| crystal | space group | case | method | result | experiment |
|---|---|---|---|---|---|
| Sc<sub>3</sub>SbSTe<sub>5</sub> | R3m, No. 160 | - | rev-vdW-DF2 | V/N 29 A^3/atom | - |
| zinc-blende CdS | - | uniaxial [110] strain of +3% | PBEsol | average electron effective mass 0.11 m_e | unstrained CdS (phase not stated): electron mass 0.21 m_e (weighted average over directions) |
| In<sub>3</sub>GaAs<sub>3</sub>Bi | P4/mmm, No. 123 | - | PET-OMAD-S (machine-learned potential) | incompressibility 60 GPa | - |
| Sn<sub>3</sub>Mg<sub>4</sub> | Immm, No. 71 | under 0.5 GPa | optB88-vdW | N(E) within ~0.2 eV of E<sub>F</sub> 0.397 states/eV per atom | - |
| Zn<sub>2</sub>CdMg<sub>3</sub>S<sub>6</sub> | Cm, No. 8 | - | PET-MAD-S 1.6 (machine-learned potential) | E<sub>f</sub> -1.3 eV/atom | - |
| K<sub>3</sub>RbI<sub>4</sub> | Cmmm, No. 65 | - | PBEsol | polycrystalline shear wave velocity 1.329 km s⁻¹; θ<sub>D</sub> from elastic constants 124.5 K | - |
| Y<sub>3</sub>SiN | Cmcm, No. 63 | under biaxial strain of +1% in the (001) plane, other dimensions fixed | PBEsol | theoretical band gap E<sub>g</sub> 0.0 eV | - |
| Zn<sub>2</sub>AgLa | Fm-3m, No. 225 | cell parameters taken from ZrAgZn<sub>2</sub> | PBEsol | N(E) within ~0.2 eV of E<sub>F</sub> 0.268 states/eV per atom; average Fermi velocity 5.861 10⁵ m/s | - |